Simulation summary

Compound & Symmetry & System & Method & Result & lab value \\
\hline
CdZn3S4 & P3m1 & - & DFT (PBE) & density ρ 4.192 g/cm^3; ⟨d$_{NN}$⟩ 2.380 Å; a 3.924 Å; c-axis lattice parameter 12.97 Å; average S-site bond length (4 nearest neighbors) 2.416 Å & - \\
zinc-blende ZnS & - & (001) plane strained biaxially by -0.5% & DFT (PBEsol) & density ρ 4.232 g/cm^3; ⟨d$_{NN}$⟩ 2.316 Å; shortest bond length from Zn to its first coordination sphere 2.316 Å; longest Zn–X distance (X = first-shell neighbor) 2.316 Å; strain perpendicular to the (001) plane 0.606 % & unstrained ZnS (sphalerite, F-43m): density 4 g/cm³ (298 K) \\